First-principles data

| Crystal | Space group | Functional | Remark | Energy relative to the composition-weighted average of BaIrO$_4$ and CaIrO$_4$ in their C2/c forms [meV per atom] |
|---|---|---|---|---|
| BaCaIr2O8 | C2 | optPBE-vdW | doubtful: the cell and its end members may not have kept one structure | 19.45 |